Simulation summary

We ran r²SCAN on an In atom (bonded to 6 O; 2.81 Å from the defect) at interstitial H (charge -1; as a hydroxyl; nearest metals Zn at 2.4 Å, In at 2.7 Å, In at 2.8 Å, Zn at 2.9 Å and In at 2.9 Å) in reduced-density amorphous InGaZnO₄ (ρ = 4.75 g cm⁻³) (remark: not checked against measurements; a learned potential made the glass; metals trap two of the electrons, and in HSE06 such forms are almost never as stable as charge +1; includes a lasting rearrangement of the glass; without the cell's charged background, about 0.2 eV higher per unit of positive charge; with the core hole its sign may differ) and found that its initial-state In 1s binding-energy shift (relative to its element's mean in the defect-free film) is -0.05 eV and its initial-state In 1s binding-energy shift (relative to the same atom without the defect) is 0.14 eV.